compound, space group, method, volume [Å3/atom]
GaB4P4Sb, I-4, DFT (LDA), 13.8